Computed values

r2SCAN with HSE06 band edges run on wurtzite GaN (No. 186), interstitial chlorine atom, under the most favorable growth conditions for the defect (remark: further charges may be stable) finished: formation energy at the VBM for charge state +1 = 6.12 eV
r2SCAN run on Ga2O3 (C2/m), P migration by the interstitial mechanism, β-phase, charge +5 (remark: In r2SCAN a form with the displaced host atom further from the guest, or the host further rearranged, lies up to 0.2 eV below the lowest compact form) finished: migration barrier Em in the [0 1 0] direction = 2.39 eV, upper limit on E_mig for 3D diffusion = 3.38 eV
HSE06 run on rutile SnO₂ (No. 136), pair made of a niobium substitutional on tin and a gallium substitutional on tin finished: complex binding energy for Ga(Sn)⁰ + Nb(Sn)⁺ -> (Ga(Sn)-Nb(Sn))⁺ (> 0 is attractive) = 0.23 eV, complex binding energy for Ga(Sn)⁻ + Nb(Sn)⁺ -> (Ga(Sn)-Nb(Sn))⁰ (> 0 is attractive) = 0.57 eV
HSE06 run on YTi₀.₅Mn₀.₅O₃ (No. 62), statistically disordered mixed crystal finished: calculated energy band gap = 1.15 eV
r2SCAN run on HfZrAu4 (P4/mmm), (100) surface, ending in HfAu2 over ZrAu2 and, on the other side, ending in ZrAu2 over HfAu2 finished: averaged surface energy E_surf = 1.88 J/m2, average isotropic surface stress (positive = tensile) = 1.3 N/m
HSE06 run on zincite (ZnO), pair made of interstitial zinc and a nitrogen substitutional on oxygen finished: transition level ε(2+/+) measured from the VBM = 0.12 eV, transition level ε(2+/+) measured down from the CBM = 2.41 eV
r2SCAN+rVV10 run on C₂H₅KN₃O₄PS (No. 2), neutral missing phosphorus atom, P-rich limit finished: energy of formation = 5.04 eV
r2SCAN run on Fe₃Al₁₃ (No. 161), (11-20) surface plane, outermost layer a half-occupied layer of Al, subsurface 2 Al finished: scalar surface stress ½ Tr f (positive if tensile) = 3.1 N/m
r2SCAN+rVV10 with HSE06 band edges run on HgGa₄Sb₄Te (No. 160), magnesium substitutional on gallium, 3a position (0, 0, 0.2), optimal growth conditions for forming this defect finished: formation energy at the VBM for charge state 0 = 1.44 eV, formation energy at the VBM for charge state -1 = 1.46 eV
HSE06 run on RaB₂H₆ (No. 160) finished: calculated electronic band gap of a single layer = 5.46 eV
r2SCAN with HSE06 band edges run on RbYO₂ (No. 166), fluorine substitutional on oxygen, under the most favorable growth conditions for the defect finished: formation energy with the Fermi level at midgap = -0.03 eV
r2SCAN with HSE06 band edges run on BaIn₂O₄ (No. 11), potassium substitutional on barium (remark: further charges may be stable) finished: emission FWHM at room temperature for electron capture in charge state 0 = 0.57 eV
r2SCAN run on Co7Ni (Fm-3m), (110) surface, ending in half a plane of Co over Co3Ni finished: specific surface energy = 2.72 J/m2
r2SCAN run on 2H-CuAlO₂ finished: minimum Cu–O interatomic distance = 1.86 Å, minimum Al–O interatomic distance = 1.90 Å
r2SCAN with HSE06 band edges run on Ag3P11 (Cm), P vacancy, site 4b at 0.33 0.28 0.27, in the growth that favours it most (remark: further charges may be stable) finished: formation energy at the VBM for charge state +1 = 0.71 eV, formation energy at the VBM for charge state 0 = 1.71 eV, formation energy at the VBM for charge state -1 = 2.43 eV
r2SCAN with HSE06 band edges run on hexagonal-diamond Ge, substitutional gallium dopant, under the most favorable growth conditions for the defect finished: formation energy at the VBM for charge state 0 = -0.04 eV, formation energy at the VBM for charge state -1 = -0.02 eV
r2SCAN+rVV10 with HSE06 band edges run on Cd₅SeS₄ (No. 160), fluorine substitutional on sulfur, 3a (0, 0, 0.25) (remark: further charges may be stable) finished: transition level ε(+/-) measured from the VBM = 1.65 eV, transition level ε(+/-) measured down from the CBM = 0.06 eV
r2SCAN run on Al₂O₃ (No. 167), aluminum-vacancy-assisted migration of aluminum-site germanium, corundum, doubly negative finished: migration energy barrier Em parallel to the (0 0 1) plane = 2.31 eV, energy of the highest saddle point for an impurity jump = 2.31 eV, upper limit on E_mig for 3D diffusion = 2.54 eV
r2SCAN+U run on Fe2O(SO4)2 (C2/m), (10-1) surface, ending in O over FeO2 finished: occupied surface-state level above the bulk VBM = 0.22 eV, energy separation of unfilled surface states below the conduction-band bottom = 0.10 eV, scalar surface stress ½ Tr f (positive if tensile) = 1.2 N/m
r2SCAN with HSE06 band edges run on Na₂Te₂O₅ (No. 15), interstitial tellurium, under the most favorable growth conditions for the defect (remark: further charges may be stable) finished: formation energy with the Fermi level at midgap = 3.21 eV
r2SCAN with HSE06 band edges run on Sr6TiO8 (Fm-3m), interstitial O finished: transition level ε(+/0) measured from the VBM = 0.75 eV, donor ionization energy (+/0) = 3.99 eV, acceptor ionization energy (0/-) = 2.55 eV, transition level ε(0/-) measured down from the CBM = 2.20 eV, transition level ε(-/2-) measured from the VBM = 2.73 eV, transition level ε(-/2-) measured down from the CBM = 2.02 eV
r2SCAN run on YbPdGa (Pnma), (101) surface, ending in YbPd over Yb finished: work function φ = 3.05 eV
r2SCAN+rVV10 run on Tl₂HfBr₆ (No. 148) finished: heat of formation = -1.36 eV per atom
r2SCAN with HSE06 band edges run on ZnRh2O4 (Fd-3m), interstitial O (remark: further charges may be stable) finished: transition level ε(0/2-) measured from the VBM = 2.36 eV, transition level ε(0/2-) measured down from the CBM = 0.54 eV
r2SCAN run on monazite-type SrCrO₄, (011) surface plane, outermost layer O, subsurface O and Sr finished: specific surface energy = 0.36 J/m2
r2SCAN run on LaPdAsO (No. 129), (102) surface plane, outermost layer PdO, subsurface As finished: scalar surface stress ½ Tr f (positive if tensile) = 0.8 N/m
r2SCAN run on Hf₇ZrO₁₆ (No. 119), neutral missing hafnium atom, under Hf-rich growth conditions, 2a site at x = 0, y = 0, z = 0 finished: formation energy before geometry optimization = 18.41 eV, variation of the total magnetic moment = 2 μB
r2SCAN+U run on La₃Mn₂Sb₃O₁₄ (No. 166), (10-14) surface plane, outermost layer a half-occupied layer of O, subsurface 2 O and LaMn₂Sb, from the bulk band edges finished: EA = 3.35 eV
HSE06 run on chekhovichite (Bi₂Te₂O₅(TeO₃)₂), missing bismuth atom, crystallographic site 4e, x/a = 0.14, y/b = 0.12, z/c = 0.08 finished: transition level ε(-/3-) measured from the VBM = 1.40 eV, transition level ε(-/3-) measured down from the CBM = 2.67 eV
r2SCAN run on K₃Lu(PO₄)₂ (No. 147), neutral missing oxygen atom, at (0.07, 0.7, 0.08), Wyckoff 6g, in the O-rich regime finished: formation energy before geometry optimization = 5.07 eV, variation of the total magnetic moment = 0.0 μB
r2SCAN run on Ti₂GeSi₃ (No. 20), (110) surface plane, outermost layer 2 Si, subsurface 2 Ti finished: specific surface energy = 1.84 J/m2
r2SCAN+rVV10 with HSE06 band edges run on CuIn₃P₂Te₂ (No. 115), missing indium atom, defect at 1d (0, 0, 0.5), synthesis conditions under which it forms most readily (remark: further charges may be stable) finished: formation energy with the Fermi level at midgap = 2.90 eV